At the LAK on r2SCAN geometries level, a Ga atom (bonded to 4 O; to 5 O without the defect; 3.78 Å from the defect) at an O vacancy holding one H (charge -1; as H on metal; the missing O was bonded to 1 Ga and 2 Zn; nearest metals Ga at 1.8 Å, Zn at 2.1 Å, In at 2.5 Å, Zn at 3.0 Å and Zn at 3.4 Å) in non-crystalline InGaZnO4 (remark: such values missed their lab check; a learned potential made the glass; metals trap two of the electrons, and in HSE06 such forms are almost never as stable as charge +1; includes a lasting rearrangement of the glass) shows a quadrupole coupling C_Q of ⁷¹Ga of 16.9 MHz.

At the r2SCAN meta-GGA level, a Ga atom (bonded to 4 O; 3.42 Å from the defect) at interstitial H (charge -1; as a hydroxyl; nearest metals Zn at 2.4 Å, Ga at 2.5 Å, Zn at 2.6 Å, Ga at 2.7 Å and Zn at 2.7 Å) in amorphous In-Ga-Zn-O (In:Ga:Zn = 1:2:1) (remark: such values missed their lab check; a learned potential made the glass; it may ionize in a larger cell; metals trap two of the electrons, and in HSE06 such forms are almost never as stable as charge +1) shows a quadrupole coupling C_Q of ⁷¹Ga of 8.0 MHz and a field-gradient asymmetry η of 0.24.

At the HSE06 on r2SCAN geometries level, a Ga atom (bonded to 4 O; 3.67 Å from the defect) at interstitial H (charge -1; as a hydroxyl; nearest metals Ga at 2.4 Å, Zn at 2.5 Å, In at 3.1 Å, Ga at 3.4 Å and Zn at 3.7 Å) in amorphous In-Ga-Zn oxide (In:Ga:Zn = 1:3:2) (remark: such values missed their lab check; a learned potential made the glass; it may ionize in a larger cell; metals trap two of the electrons, and in HSE06 such forms are almost never as stable as charge +1) shows a quadrupole coupling C_Q of ⁷¹Ga of -10.8 MHz.

According to LAK on r2SCAN geometries, a Ga atom (bonded to 5 O; 3.18 Å from the defect) at an O vacancy holding two H (charge +2; as one H on metal and a hydroxyl; the missing O was bonded to 3 Ga; nearest metals Ga at 1.8 Å, Ga at 2.4 Å, Ga at 2.8 Å, Ga at 2.9 Å and Ga at 3.1 Å) in amorphous In-Ga-Zn oxide (In:Ga:Zn = 1:4:1) (remark: such values missed their lab check; a learned potential made the glass; the sign means little, as η is near 1) has a quadrupole coupling C_Q of ⁷¹Ga of -6.0 MHz.

According to r2SCAN with semicore states, a Ga atom (bonded to 5 O at 1.87 to 2.08 Å) in non-crystalline Ga2O3 (melt-quench model no. 1, without defects) (remark: such values missed their lab check; a learned potential made the glass) has a quadrupole coupling C_Q of ⁷¹Ga of 7.9 MHz.

At the r2SCAN meta-GGA level, a Ga atom (bonded to 5 O; 4.00 Å from the defect) at interstitial H (charge +1; as a hydroxyl; nearest metals Zn at 2.4 Å, In at 2.4 Å, Zn at 2.6 Å, Ga at 2.7 Å and Zn at 2.9 Å) in amorphous In-Ga-Zn-O (In:Ga:Zn = 2:2:1) (remark: such values missed their lab check; a learned potential made the glass) shows a quadrupole coupling C_Q of ⁷¹Ga of 8.5 MHz and a field-gradient asymmetry η of 0.55.